β-Si3N4(0001) surface with NH2 and NH densities of 6.0 and 6.0 per nm², after 4.0 HCl per nm² were adsorbed, 1.50 nm² slab cell | rev-vdW-DF2//r²SCAN+rVV10 | ΔE_vac vs. the unmodified surface (referenced to the potential deep in the slab) 1.87 eV
tmm adsorbed on Si-terminated tetragonal MoSi2(112), tmm: trimethylenemethane | optB88-vdW//rev-vdW-DF2 (remark: the same calculation in rev-vdW-DF2 missed its lab check) | formation energy relative to CH4(g) and H2(g) 2.67 eV
H interstitial defect in the vicinity of the orthorhombic HfO2(100)/a-SiO2 interface, depth of 0.8 Å in amorphous SiO2 from interface 2, 1 O neighbor(s) in charge state +1, 2 Hf neighbor(s) in charge state -1 | HSE06 (remark: one site in one model; one charge is only metastable; the H stays a proton, with its electrons on the stack's own atoms; this method missed its lab check) | vertical level above valence band of orthorhombic HfO2 (charge 0 to +1) 4.47 eV | ionic relaxation energy in charge state +1 after a vertical transition from charge state 0 1.83 eV | mass-weighted displacement ΔQ between charge states +1 and 0 4.0 amu^½ Å
the aqueous cleavage of the Si-H bond of SiH(GeH3)2-H (a cluster model of SiGe) by OH⁻, 3 further explicit waters, etchant at 1 mol/L, associative path | ωB97M-V/SMD//B3LYP-D4 (remark: this method missed its lab check) | electronic energy ΔE of the product complex referenced to the free reactants -91.9 kJ mol⁻¹
bare anatase TiO2(101), etch step *TiBr + HBr(g) → *TiBr-Br + H (on 1 O) (HBr splitting its H-Br bond; once the site has reacted with 1 HBr), 1.16 nm² cell | r²SCAN+rVV10 | energy of the highest occupied state of the initial slab, referenced to vacuum -7.30 eV | lowest unoccupied level of the slab relative to the vacuum level before reaction -5.29 eV
gas-phase dissociative ionization e⁻ + ZnMe(SiH3) → Zn(SiH3)⁺ + CH3 + 2 e⁻ | ωB97M-V//ωB97X-D3(BJ) (remark: not checked against measurements) | thermochemical threshold Eth(0 K) 9.85 eV
vacancy-compensated Cr-doped ZrO2 (monoclinic, P21/c) with 12.5% Cr on cation sites and 3.12% vacancies on O sites, stress-free, Zr28Cr4O62 SQS supercell, one configuration | r2SCAN (remark: not checked against measurements) | tr(ε∞)/3 4.94
non-crystalline InGaZnO4, O atom (bonded to 4 Zn; 2.78 Å from the defect) at an O vacancy holding one H (charge -1; as H on metal; the missing O was bonded to 1 In, 1 Ga and 1 Zn; nearest metals Ga at 1.4 Å, In at 1.7 Å, Zn at 2.2 Å, Zn at 3.3 Å and In at 3.5 Å) | r2SCAN (remark: not checked against measurements; a learned potential made the glass; metals trap two of the electrons, and in HSE06 such forms are almost never as stable as charge +1; without the cell's charged background, about 0.2 eV higher per unit of positive charge; with the core hole its sign may differ) | initial-state ΔBE(O 1s) vs. the O mean in the defect-free film 0.19 eV | initial-state O 1s core-level shift (CLS) from the same atom's binding energy in the pristine structure 0.00 eV